DFT results

BaCaTi2O6 (P4/mmm), +2% strain applied along the [001] axis by DFT (PBEsol) -> average transverse strain -0.465 %
PtSSe, two-dimensional crystal by HSE03 (remark: doubtful) -> CBM depth below vacuum 4.00 eV
PbSi7 (Cm) by DFT (PBE) (remark: doubtful: it includes the strain energy of another functional's geometry) -> formation enthalpy 0.21 eV atom⁻¹
SnS2 (Fd-3m) by optB88-vdW (remark: doubtful: it includes the strain energy of another functional's geometry) -> relative energy E_rel (reference: P63mc structure) 2.78 meV/atom